First-principles data

MgCdZn2Te4 (space group Cm), -0.75% biaxial strain in the (001) plane
functional: GGA-PBEsol
calculated min. direct gap: 1.236 eV